* trigonal PbV2O6 (lead(II) metavanadate) (space group #147): r2SCAN+rVV10 magnetic moment 0.00 μB per atom